Simulation summary

| crystal | space group | case | functional | E_surf [J/m2] |
|---|---|---|---|---|
| zirconium tantalum nitride Zr5TaN6 | C2/m, no. 12 | (10-1) facet, top layer Zr5TaN6, then Zr5TaN6 | DFT (r2SCAN) | 1.50 |
| SrAg5 intermetallic | P6/mmm, no. 191 | (10-11) facet, top layer a half layer of Ag, then Ag and SrAg2 | DFT (r2SCAN) | 0.89 |